First-principles data

Nb2Se(100) (space group C2/m), 13.9 Å thin film by r2SCAN => mean distance to the closest neighbouring atom 2.674 Å, film thickness measured between the outermost atomic centers 11.95 Å, minimum interatomic distance 2.633 Å